HSE06 hybrid DFT gives the aluminum–vacancy pair moving on the zinc sublattice in ZnO (path: the lowest for long-range travel within one plane, charge -1) (remark: not checked against measurements) a migration barrier of 2.02 eV.